First-principles data

diamond cubic Si (space group Fd3̄m), vacancy next to an O interstitial defect, charge +1, spin 1/2, about C2v symmetry, nucleus: Si with 3 Si at 2.32 to 2.33 Å, with the most spin, mean of 2 alike by HSE06 → atomic spin population (Voronoi partitioning) 0.326 electrons, s-orbital spin population in the atom's PAW sphere 0.010 electrons, p-orbital spin population in the atom's PAW sphere 0.108 electrons, atomic d spin population ρd (PAW sphere) -0.001 electrons
α-quartz SiO₂, O interstitial next to an O interstitial, charge 0, spin 1, about C1 symmetry, nucleus: Si with 4 O at 1.60 to 1.62 Å, 2.82 Å from the atom with the most spin by HSE06 → atomic spin population (Voronoi partitioning) 0.000 electrons